Computed values

Formula & Case & Method & Remark & Result \\
\hline
hydroxylated wurtzite ZnO(0001), with 5.6 bridging OH per nm² & surface O atom (bonded to Zn, and to Mo of the adsorbate; 0.6 Å above the adsorbate-free surface's top heavy atom) beside the adsorbed product of the step O-H* + MoO2Cl2 → O-MoO2Cl* + HCl, coverage 0.92 per nm² & r2SCAN+rVV10 & the slab has an unscreened polarization field; the product may have lower forms & O–Zn bond length 1.98 Å; d(O–Mo_ads) 1.78 Å \\
clean surface of InGaZnO4 in the amorphous phase & surface O atom (bonded to 2 Zn, and to Al of the adsorbate; 1.5 Å below the adsorbate-free surface's top heavy atom) beside the adsorbed product of the step AlMe2* → AlMe* + Me* (earlier: AlMe3 monomer dissociates at its bond to Me), adsorbed at an areal density of 0.86/nm² & r2SCAN+rVV10 & one small patch, and a learned potential made the glass; the product may have lower forms & O–Zn bond length 1.93 Å; d(O–Al_ads) 1.72 Å \\